First-principles data

compound  system  functional  remark  result
a-HfO2 with a surface OH coverage of 6.7 per nm²  reaction CoCp(CO)2 → Co(CO)2* + C5H5* (CoCp(CO)2 = dicarbonyl(cyclopentadienyl)cobalt), supercell area 1.19 nm², p_gas = 10 Pa  transition-state theory on optB88-vdW//r²SCAN+rVV10  r2SCAN+rVV10 missed its lab check on sticking probabilities; a lower path may exist; one patch of a glass that a learned potential made; the saddle may be that of another motion; with estimated vibrations  log10 of the rate constant of the reaction from the adsorbed state in s⁻¹ (250 °C) -7.8
(111) face of TiN with a complete NH adlayer in the bulk-continuation nitrogen sites  reaction N-H* + Hf(NEtMe)4 → N-Hf(NEtMe)3* + HNEtMe (Hf(NEtMe)4 = tetrakis(ethylmethylamido)hafnium), supercell area 1.47 nm², p_gas = 10 Pa  transition-state theory on optB88-vdW//r²SCAN+rVV10  r2SCAN+rVV10 missed its lab check on sticking probabilities; from a constrained structure, not a true saddle; with estimated vibrations  Arrhenius activation energy of the reaction from the adsorbed state (250 °C) 1.15 eV; log10 of the rate constant of the reaction from the adsorbed state in s⁻¹ (250 °C) -2.4; log10 of the reaction probability per collision (250 °C) -11.9